Simulation summary

Formula; Symmetry; Case; Theory; Remark; Result; experiment
MgZnSi2N4; No. 7; substitutional carbon impurity at the nitrogen site (site 4 of 4), sublattice concentration 1/16; PBE; -; "total spin magnetic moment of the cell 1 Bohr magnetons; highest spin moment of any atom 0.491 Bohr magnetons"; -
(010) TaNbO5 surface; No. 8; t_film = 5.8 Å; PBEsol; -; ionisation energy 6.2 eV; -
GeO2; Pa-3; neutral O interstitial, 24-atom cell, O-rich; PBE+D3(BJ); doubtful: it includes the strain energy of another functional's geometry; defect formation enthalpy ΔHf 4.6 eV; -
(001) rutile-type zirconia surface; No. 136; t_film = 6.5 Å; PBE; -; ionisation energy 6.3 eV; -
LiTlGe; P63mc; (10-10) surface, 11.7 Å film; PBEsol; -; E_vac − EF 4.1 eV; -
HfNBr; Pmmn; sheet, 3 layers; r2SCAN+rVV10; -; cleaving energy 0.2 J m-2; -
(100) CoNiB2 surface; No. 31; t_film = 5.9 Å; r2SCAN+rVV10; -; theoretical VBM–CBM gap 0.0 eV; -
YScGaAlN4; No. 10; -; GW (G0W0@PBEsol); -; theoretical VBM–CBM gap 1.4 eV; -
(100) TaWSi4 surface; No. 12; t_film = 8.0 Å; PBEsol; -; surface energy per unit area 2.4 J m-2; -
ScInN2; No. 12; -; PET-MAD-S 1.6 (machine-learned potential); -; "Voigt–Reuss–Hill shear modulus 118.5 GPa; polycrystalline Young's modulus (Hill) 295.3 GPa; VRH Poisson's ratio 0.246; longitudinal sound velocity vl (polycrystalline) 7.338 km/s; speed of sound (shear waves, polycrystal) 4.261 km/s; Debye characteristic temperature from elastic data 615.9 K"; -
Mg8S3Se5; No. 160; -; r2SCAN; -; "a 4.121 angstrom; c-axis length 80.88 angstrom"; -
Si4GeSn3; No. 3; -; GFN1-xTB (tight binding); -; "Voigt–Reuss–Hill shear modulus 22.38 GPa; polycrystalline Young's modulus (Hill) 60.61 GPa; VRH Poisson's ratio 0.354; Vickers hardness HV from an empirical formula 3.380 GPa"; -
AlInO3; No. 161; neutral missing oxygen atom, 40-atom simulation cell; r2SCAN; -; "average outward breathing displacement of the defect's nearest neighbours -0.027 angstrom; maximum host-atom displacement 0.408 angstrom"; -
Pt2Ga3; P-3m1; (0001) surface, 5.3 Å film; PBE; doubtful: it includes the strain energy of another functional's geometry; surface energy per unit area 0.9 J m-2; -
MgCd3Cu8; No. 115; -; MACE-MPA-0 (machine-learned potential); -; ΔEf 0.0 eV per atom; -
PbGe3; P-4m2; neutral Ge vacancy (next to 2 Ge and 2 Pb), 32-atom cell; LDA; -; density of states within about 0.4 eV of the Fermi energy 0.262 states/eV per atom; -
SnPtS4; No. 10; -; PBE+D3(BJ); without LO-TO splitting; highest-frequency Γ mode without LO–TO splitting 333 cm⁻¹; -
WMoGeSi3; No. 99; at a (001) biaxial strain of +2%; LDA; -; "a 3.277 angstrom; c-axis length 7.825 angstrom"; -
bismuth telluride (Bi2Te3); No. 166; ultrathin sheet, 2-layer slab; LDA; -; ionisation energy 5.2 eV; Bi2Te3 (R-3m): ionisation energy = 5.3 eV (photoemission threshold)
(11-20) delta-tungsten mononitride surface; No. 187; t_film = 8.6 Å; SevenNet-l3i5 (machine-learned potential); -; surface energy per unit area 1.7 J m-2; -
(010) Lu2YN3 surface; No. 71; t_film = 7.2 Å; PBEsol; -; ionisation energy 2.9 eV; -
In6Ga2Te7S; No. 38; -; PBEsol; -; cell volume per atom 29 Å3/atom; -
Heusler VCo2Sn; -; -; r2SCAN; -; "density of states within about 0.2 eV of the Fermi energy 0.796 states/eV per atom; average Fermi velocity 1.760 10⁵ m/s; spin polarization near the Fermi level 99.99 %; highest spin moment of any atom 1.195 Bohr magnetons"; -
Mg2PCl; No. 187; -; MACE-MPA-0 (machine-learned potential); -; cell volume per atom 23 Å3/atom; -